Calculated properties

Compound  Space group  Case  Functional  Remark  Result
reaction Rh(C2H4)2(Cp)* → Rh(cyclo[CCHCHCHCH])(C2H4)2* + H* on Rh(211) precovered with 15.7 H per nm²  -  A = 1.78 nm²  harmonic transition-state theory on rev-vdW-DF2  this method missed its lab check on clean surfaces' barriers; any barrier to entering the layer is left out; may be too fast, as any rise to the separated fragments isn't counted  base-10 logarithm of the reaction probability per incident gas molecule at 300 °C, if not blocked by the layer -1.0
the gas-phase dissociative electron attachment e⁻ + GeH3 → GeH2⁻ + H  -  -  CCSD(T)//ωB97X-D3(BJ)  not checked against measurements  0 K thermochemical limit for the reaction 1.38 eV
bare Ru(0001) versus methylated amorphous SiO₂ (a model of SiOCH), with 2.8 Si-CH₃ and 1.4 OH per nm²  -  initial uptake of (1-ethyl-1,4-cyclohexadiene)(ethylbenzene)ruthenium after the inhibitor trimethoxy(propyl)silane (100 Pa; a layer with a one-molecule gap in each cell wherever it stays), partial pressure of the precursor: 10 Pa  transition-state theory on r2SCAN+rVV10 (no better than guessing on published processes)  this method missed its lab check on sticking probabilities; first steps on ideal surfaces, not a film's selectivity; one patch of a glass that a learned potential made; the limits are for a further step that takes 1 s or no time; the slab may have a lower form; this approach missed its lab check on selectivity; uptake on Ru(0001) may be too high; uptake on SiOCH may be too low  lower limit of log10 of the uptake-rate ratio Ru(0001)/SiOCH at 150 °C 11.9; lower limit of log10 of the uptake-rate ratio Ru(0001)/SiOCH at 250 °C 10.9; lower limit of log10 of the uptake-rate ratio Ru(0001)/SiOCH at 350 °C 10.1; upper estimate of log10 of the uptake rate on Ru(0001) relative to SiOCH at 150 °C 14.0; upper estimate of log10 of the uptake rate on Ru(0001) relative to SiOCH at 250 °C 15.0; upper estimate of log10 of the uptake rate on Ru(0001) relative to SiOCH at 350 °C 14.9
AsGa  F-43m  anti-phase boundary on the (110) plane, after in-plane translation away from the ideal configuration, under 2% in-plane biaxial compression, one fault every 30 Å  TASK on r2SCAN geometries  not checked against measurements  calculated band gap of the unfaulted crystal 1.734 eV
dissociative electron capture by gaseous PdH₂ to give PdH⁻ and atomic hydrogen  -  -  CCSD(T)//ωB97X-D3(BJ)  not checked against measurements; a species has a lower, rearranged form  0 K thermochemical limit for the reaction -0.24 eV
gas-phase reaction Ru(EtCp)(dmpd) → Ru(dmpd) + EtCp  -  dmpd: 2,4-dimethylpentadienyl  ωB97M(2)//PBE0-D3(BJ)  not checked against measurements; far from the other functionals  enthalpy of bond dissociation at 298 K 578.1 kJ/mol
TiF₄ + SiH₃ → TiF₃ + SiH₃F (abstraction, gas phase)  -  -  r2SCAN-D4//ωB97X-D3(BJ)  the same calculation in ωB97M-V missed its lab check on activation energies  enthalpy of activation at 298 K (doublet pathway, from separated reactants) 19.7 kJ/mol
the gas-phase dissociative ionization e⁻ + GeBrI2 → GeBrI⁺ + I + 2 e⁻  -  -  r2SCAN-D4//ωB97X-D3(BJ)  not checked against measurements  0 K thermochemical limit for the reaction 10.28 eV